First-principles data

We ran LDA on r²SCAN+rVV10 geometries on an unsupported (110) nanosheet comprising 8 cationic layers of t-Hf0.5Zr0.5O2 (P42/nmc) (indices based on a 3.6 × 3.6 × 5.2 Å unit cell, layered Hf/Zr ordering, 2 adsorbed H2O per face, 26 Å² surface cell) (remark: not checked against measurements; it may have no barrier to the lower form; sensitive to the arrangement of H; only metastable) and found that its absolute electrostatic potential energy difference between the vacuum regions on either side of the slab is 0.00 eV.
We ran r²SCAN on r²SCAN+rVV10 geometries on a free-standing (001) slab of antipolar orthorhombic (Pbca) HfO2 with 6 cation layers (indexed with a = 10.0 Å, b = 5.2 Å, c = 5.0 Å, coverage of 5 H2O per 52 Å² on each surface) (remark: not checked against measurements; some molecules are loosely bound and turn easily; sensitive to the arrangement of H) and found that its absolute electrostatic potential energy difference between the vacuum regions on either side of the slab is 0.01 eV.
When a freestanding (011)-oriented monoclinic ZrO2 (P21/c) thin film with a thickness of 8 cation layers (HF adsorbed on both faces, 1 per 38 Å² on each) is calculated with PBEsol on r²SCAN+rVV10 geometries (remark: not checked against measurements; sensitive to the arrangement of H), the absolute electrostatic potential energy difference between the vacuum regions on either side of the slab is 0.00 eV.